{"formula": "LiAlS2O8", "sg": "C2/m", "xc": "r²SCANh", "computed smallest direct gap [eV]": 7.905}
{"formula": "beta-HfMo₂O₈", "case": "+2% biaxial strain in the (001) plane, other dimensions held", "xc": "HSE06 hybrid DFT", "computed smallest direct gap [eV]": 4.492, "energy relative to the unstrained cell [meV/atom]": 7.999, "mean in-plane stress, positive in tension [GPa]": 4.708}
{"formula": "Li₃TaS₄", "sg": "P4̄3m", "xc": "HSE06 hybrid DFT", "computed smallest direct gap [eV]": 4.542}
{"formula": "In₃GaAs₂Sb₂", "sg": "Pmm2", "xc": "HISS", "computed smallest direct gap [eV]": 0.308}
{"formula": "SrCu₂Te₂", "sg": "I4/mmm", "case": "-2.4% uniaxial strain along [100]", "xc": "HSE06 hybrid DFT", "computed smallest direct gap [eV]": 0.994, "energy relative to the unstrained cell [meV/atom]": 4.049, "uniaxial stress, positive in tension [GPa]": -2.210}
{"formula": "Sc₅Ga₃N₈", "sg": "R3̄m", "case": "on the lattice of Sc5Al3N8", "xc": "HSE06 hybrid DFT", "computed smallest direct gap [eV]": 2.686}
{"formula": "BaMgSe₂", "sg": "Cmcm", "case": "on the lattice of BaMgS2", "xc": "SOGGA", "computed smallest direct gap [eV]": 1.459}
{"formula": "Ti2Pt2GeSi", "sg": "P-4m2", "case": "-1.2% biaxial strain in the (001) plane", "xc": "mTASK", "computed smallest direct gap [eV]": 1.361}